Crystal	Symmetry	Case	Method	Remark	Result
gas-phase addition reaction of WO2Cl2 with Si2H6 giving WO(SiH3O)(SiH3)Cl2	-	-	transition-state theory with Eckart tunneling on PW6B95-D3(BJ)//ωB97X-D3(BJ)	not checked against measurements; may be far slower at low pressure	log10 of the rate constant in cm³ molecule⁻¹ s⁻¹ (100 °C, high-pressure limit) -29.6; log10 of the rate constant in cm³ molecule⁻¹ s⁻¹ (200 °C, high-pressure limit) -26.5; log10 of the rate constant in cm³ molecule⁻¹ s⁻¹ (300 °C, high-pressure limit) -24.4; log10 of the rate constant in cm³ molecule⁻¹ s⁻¹ (400 °C, high-pressure limit) -23.0
SiHCl3 adsorbed on TiN(111), with a full layer of NH in the places of the next N	-	coverage 1.08 per nm², intact	r2SCAN+rVV10	not checked against measurements; an idealized termination	adsorption energy (negative if bound) -0.39 eV
cubic RhSi	P213, No. 198	r2SCAN structure	HSE06 + Boltzmann transport with a constant relaxation time	the same calculation in r2SCAN missed its lab check on Hall coefficients for a constant mean free path; the mean Hall coefficient's sign depends on the scattering that is assumed	ordinary weak-field Hall coefficient at 295 K (negative if electron-like) -71.6 ×10⁻¹⁰ m³/C
m-ZrO2	-	Na_i center, in the lowest form on its migration path	DFT (PBEsol)	a rival form or path lies close; not checked against measurements	lowest principal value of the elastic dipole (positive if it expands the crystal) (charge +1, Fermi level at the valence band top) 2.1 eV; middle principal value of the elastic dipole (positive if it expands the crystal) (charge +1, Fermi level at the valence band top) 10.3 eV; highest principal value of the elastic dipole (positive if it expands the crystal) (charge +1, Fermi level at the valence band top) 12.9 eV
OH-terminated amorphous SiO2 (4.1 OH nm⁻²)	-	reaction O-[C8H11O2Si]* + Ru(EtCp)2 → O-Ru(EtCp)* + [C8H11O2Si]EtCp (Ru(EtCp)2 = bis(ethylcyclopentadienyl)ruthenium) at a full inhibitor layer of trimethoxy(phenyl)silane (bound by SiPh(OMe)3 + H* → SiC8H11O2* + CH4O; 2.1 per nm²), less one molecule per cell,, 1.45 nm² cell, gas at 10 Pa	transition-state theory on ωB97M-V//r2SCAN+rVV10	not checked against measurements; a higher saddle may lie on the way; from a constrained structure, not a true saddle; one patch of a glass that a learned potential made; the reference layer relaxed to a lower form; the slab has a lower form; with estimated vibrations	log10 of the net rate per site in s⁻¹, ignoring competing reactions (150 °C) -48.4; log10 of the net rate per site in s⁻¹, ignoring competing reactions (250 °C) -39.5; log10 of the net rate per site in s⁻¹, ignoring competing reactions (350 °C) -33.3
Ca and Ti co-doped wurtzite GaN (16.7% and 16.7% of cation sites, respectively)	-	stress-free, one quasi-random Ga32Ca8Ti8N48 cell	DFT (PBEsol)	not checked against measurements	lattice constant a 3.300 Å; lattice constant c 5.246 Å
InGaZnO4 in the amorphous state	-	Zn atom (bonded to 5 O; 2.60 Å from the defect) at interstitial H (charge +1; as a hydroxyl; nearest metals In at 2.4 Å, Zn at 2.5 Å, Zn at 2.6 Å, In at 2.6 Å and Ga at 2.7 Å)	HSE06 on r2SCAN geometries	such values missed their lab check; a learned potential made the glass	quadrupole coupling C_Q of ⁶⁷Zn 27.5 MHz
amorphous oxide with a metal composition of In:Ga:Zn = 4:1:1	-	In atom (bonded to 5 O; 3.13 Å from the defect) at interstitial H (charge +1; as a hydroxyl; nearest metals In at 2.4 Å, In at 2.6 Å, In at 2.7 Å, Zn at 2.7 Å and In at 3.1 Å)	LAK on r2SCAN geometries	such values missed their lab check, which had only other elements; a learned potential made the glass	quadrupole coupling C_Q of ¹¹⁵In 311 MHz
an adlayer of NH3 on Al-terminated γ-TiAl(110)	-	1.37 nm² cell	harmonic free energies on r2SCAN+rVV10//rev-vdW-DF2	not checked against measurements; rough, and ignores reactions	equilibrium coverage (200 °C, under 10 Pa of NH3) 0.0 per nm²; equilibrium coverage (300 °C, under 10 Pa of NH3) 0.0 per nm²; equilibrium coverage (400 °C, under 10 Pa of NH3) 0.0 per nm²
InH3⁻ formation through loss of neutral PH3 in DEA to gaseous InH3(PH3)	-	-	PBE0-D3(BJ)//ωB97X-D3(BJ)	not checked against measurements	thermochemical threshold energy at 0 K -0.15 eV
pristine (010) facet of β-phase Ga2O3	-	C atom (in C5HF6O2; bonded to O and 2 C) of reacted hexafluoroacetylacetone (enol) (split into C5HF6O2 (on Ga and O) and H (on O)), coverage 0.73 per nm²	PBEsol ΔSCF on r2SCAN+rVV10 geometries	its lab check passed, but had no case like this; the surface is metastable, as it has a lower form; other products may be lower; less sure, as electrons probably drifted into a level that the hole pulls down	core-level C 1s binding energy (from the vacuum level of the adsorbate-free surface, calibrated to one measured line) 293.28 eV
gaseous Ti(OH)⁺	-	triplet, cation of: hydroxotitanium	ωB97X-D3(BJ)	-	harmonic wavenumber (mode 1 of 4 in ascending order) 42 cm-1; harmonic wavenumber (mode 2 of 4 in ascending order) 172 cm-1; harmonic wavenumber (mode 3 of 4 in ascending order) 824 cm-1; harmonic wavenumber (mode 4 of 4 in ascending order) 3935 cm-1
gas-phase dissociative ionization e⁻ + GeMe3(OiPr) → GeMe3⁺ + OiPr + 2 e⁻	-	-	r2SCAN-D4//ωB97X-D3(BJ)	not checked against measurements	thermochemical threshold energy at 0 K 10.18 eV
fluorinated bixbyite In2O3(111), with 3.4 F per nm²	-	reaction In(C2H5)2* + F* + Zn(C2H5)2(g) → In(C2H5)3* + ZnF(C2H5)(g) at a top In atom (originally bonded to 3 O and 3 F), 1.78 nm² cell	RPBE//r2SCAN+rVV10	not checked against measurements; a state may be metastable	reaction energy of the ligand's uptake 1.64 eV
InAl7N8	Cm	Zn on Al's site, an ordered alloy, on the 4b site with 4 N neighbours at a mean 1.90 Å	r2SCAN meta-GGA	-	distance from the Zn atom to its nearest neighbour, N (charge 0) 2.01 Å; displacement of the Zn atom from the lattice site (charge 0) 0.05 Å
gas-phase reaction AsH2(SH)⁻ → AsH2⁻ + SH	-	-	ωB97M-V//ωB97X-D3(BJ)	not checked against measurements	dissociation energy at 0 K 1.65 eV
gaseous RuCl3Br	-	name: bromotrichlororuthenium	binary-encounter-Bethe (BEB) theory on Hartree-Fock orbitals with an ωB97M-V threshold	not checked against measurements; Hartree-Fock's electronic state may differ from DFT's; a ground state's spin is unsure	electron-impact ionization rate coefficient (Maxwellian electrons, kT = 2 eV) 3.9e-16 m³/s; electron-impact ionization rate coefficient (Maxwellian electrons, kT = 3 eV) 3.3e-15 m³/s; electron-impact ionization rate coefficient (Maxwellian electrons, kT = 5 eV) 2.2e-14 m³/s; electron-impact ionization rate coefficient (Maxwellian electrons, kT = 10 eV) 1.2e-13 m³/s
bare (110) face of molybdenum	-	reaction Mo(CO)6 → Mo(CO)5* + CO* at a full inhibitor layer of pyrrole (bound by pyrrole → C4H4N* + ½ H2; 4.6 per nm²), 1.54 nm² cell, gas at 10 Pa	transition-state theory on rev-vdW-DF2//r2SCAN+rVV10	not checked against measurements; a structure isn't fully relaxed; from a constrained structure, not a true saddle; the final products' energy is unknown; with estimated vibrations	log10 of the net rate per site in s⁻¹, ignoring competing reactions (150 °C) -42.8; log10 of the net rate per site in s⁻¹, ignoring competing reactions (250 °C) -35.4; log10 of the net rate per site in s⁻¹, ignoring competing reactions (350 °C) -30.2
bare, step-free CsCl-type NiAl(111) surface with Al as the terminating layer	-	128 Å² surface cell	r2SCAN meta-GGA	-	relaxation of the top interlayer spacing (negative if it contracts) 1.9 %
β-Si3N4(0001) with 6.0 NH2 and 6.0 NH per nm²	-	band of the antisymmetric N-H stretch of weakly hydrogen-bonded NH2 bonded to Hf and Si (one mode per cell) at the reacting site after the step N-HfCl3* + NH3 → N-HfCl2(NH2)* + HCl (earlier: HfCl4 binds at N-H and loses Cl as HCl), 1.5 nm² cell	DFT (PBEsol)	not checked against measurements; the product may have lower forms	infrared intensity (per cell, field normal to the surface) 11 km/mol
dissociative electron attachment to gas-phase RhF6 yielding F⁻ and RhF5	-	-	B2GP-PLYP-D3(BJ)//ωB97X-D3(BJ)	not checked against measurements	thermochemical threshold energy at 0 K -1.18 eV
rutile TiO2 supercell (8 formula units) with 1 Sc and 1 P substituting for Ti atoms	-	lowest arrangement found, stress-free, space group Cm, the ideal rutile cell's axes a ≤ b	PBEsol on r2SCAN+rVV10 geometries	not checked against measurements	mean Born effective charge of Sc along a 4.30 e; mean Born effective charge of Sc along b 4.30 e; mean Born effective charge of Sc along c 5.21 e; mean Born effective charge of O along a -2.65 e; mean Born effective charge of O along b -2.65 e; mean Born effective charge of O along c -3.36 e
gas-phase dissociative ionization e⁻ + Mo(NtBu) → Mo + NtBu⁺ (rearranged) + 2 e⁻	-	-	ωB97M-V//ωB97X-D3(BJ)	not checked against measurements; unsure, as CCSD(T) disagrees; a ground state's spin is unsure	thermochemical threshold energy at 0 K 9.34 eV
initially bare Si0.5Ge0.5(100), with buckled dimers (p(2×2)), after adsorbing 16.3 F per nm²	-	1.23 nm² cell	r2SCAN+rVV10	a rebuilt layer, which a real surface needn't reach; one random arrangement of the alloy	mean Bader charge before the modification (lifted surface Si bonded to 3 F of the added atoms) 0.04 e; mean Bader charge after the modification (lifted surface Si bonded to 3 F of the added atoms) 2.68 e; mean length of the intact back bonds to Ge before the modification (lifted surface Si bonded to 3 F of the added atoms) 2.419 Å; mean length of the intact back bonds to Ge after the modification (lifted surface Si bonded to 3 F of the added atoms) 2.370 Å